Computed values

Formula & Space group & Case & Functional & Remark & Result \\
\hline
AuSrSi$_3$ & I4mm, #107 & ε$_{biax}$ = +1.5% in the (001) plane & revPBE+D3(BJ) & doubtful & ΔE vs. the undeformed cell 4.080 meV atom⁻¹ \\
BiSnSbTe$_4$ & R3m, #160 & - & r²SCAN+rVV10 & doubtful: it includes the strain energy of another functional's geometry & ΔH$_f$ -0.2 eV per atom \\